Simulation summary

Formula, Symmetry, System, Functional, Result
Pt1 Se4 Sn1, "Imma, #74", -, r2SCAN meta-GGA, V/N 26 Å3/atom
Fe1 Ta5, "P4/mmm, #123", biaxially strained by +1.2% in the (100) plane, r²SCAN+rVV10, D(E) averaged from about 0.2 eV below to about 0.2 eV above E_F 0.849 states/eV per atom; spin polarisation near the Fermi level 5.76 %; largest single-site spin moment (m_max) 1.702 μ_B; energy relative to the unstrained structure 4.153 meV/atom; mean in-plane normal stress in the tension-positive convention 3.195 GPa